Computed values

1. atomic I adsorbed on Co/Si-terminated CoSi(100) precovered with 1.3 iPr-amd per nm², 1.56 nm² cell, iPr-amd: N,N'-diisopropylacetamidinate: r²SCAN+rVV10//rev-vdW-DF2 (remark: the same calculation in rev-vdW-DF2 missed its lab check on clean surfaces; the slab's lower magnetic state isn't used; the clean surface's cell may differ in width) change in adsorption energy from the clean surface (positive if weaker) -0.09 eV
2. TiSi<sub>2</sub> in Cmcm, No. 63, free-standing 0.45 nm diameter [100] nanowire, 4 atoms per unit cell, composition TiSi<sub>3</sub>: RPBE on rescaled r²SCAN geometries (remark: partly reconstructed from the ideal cut) largest atomic magnetic moment 1.28 μB, lowest atomic magnetic moment (negative if opposed to the largest) -0.03 μB, net sum of the atomic magnetic moments (per 4-atom cell) 1.23 μB